Formula; Symmetry; Theory; Remark; Result
Hf2ZrS3Te3; P3m1; r²SCAN+rVV10; -; "elastic constant C33 35.27 GPa; elastic constant C44 10.66 GPa; Poisson's ratio (Hill average) 0.222"
LiAlTe₂O₈; C2/m; r²SCAN; -; mean distance from the Te site to its 4 nearest neighbours 1.822 Å
MgHf₂C; P6₃/mmc; MS-B86bl; -; volume 18.3 Å³ per atom
MgYAg₂; Fm-3m; GGA-PBEsol; -; "density of states within about 0.2 eV of the Fermi level 0.747 states/eV per atom; mean Fermi velocity 4.979 10⁵ m/s; Drude plasma energy (mean over directions) 5.328 eV; resistivity times mean free path, ρλ (mean over directions) 10.60 10⁻¹⁶ Ω m²"
Mo₄N₃; I4/mmm; PET-OMat-S (machine-learned potential); without LO-TO splitting; highest zone-center phonon 575 cm⁻¹
Mo₄Cu; I4/m; r²SCAN; -; formation energy 0.24 eV per atom
FeAsTe; P21/c; HSE; -; volume 17.6 Å³ per atom
CsK3Cl4; Cmmm; GGA-PBEsol; -; electron effective mass 0.43 electron masses
Mg2HgZnSe4; I-42m; HSE; without LO-TO splitting; highest zone-center phonon 287 cm⁻¹
TiRu₂Al₃; Pm; PET-MAD-S 1.6 (machine-learned potential); -; formation energy -0.51 eV per atom
MgLaCu2; R-3m; HSE; doubtful: it includes the strain energy of another functional's geometry; formation energy -0.20 eV per atom
Ba₄MgS₅; R-3m; HSE; -; calculated band gap 2.95 eV